Calculated properties

AlSi₃Ti₂ (Amm2) by r²SCAN => net moment 0.00 μB/atom
InOTi₂ (P6₃/mmc) by r²SCAN+rVV10 => net moment 0.00 μB/atom